Task: estimate the PBE0-D3(BJ) on r2SCAN+rVV10 geometries result for one Ar atom in LaAlO3 glass (remark: not checked against measurements; a learned potential made the glass; in some cells one of the path's saddles is unconfirmed, so the barrier may be too low, or counted from a lower form of the glass, or a structure isn't fully relaxed).
Answer: median migration energy Em of 5 model cells (deepest site to the peak of the lowest-barrier path across the glass) 2.44 eV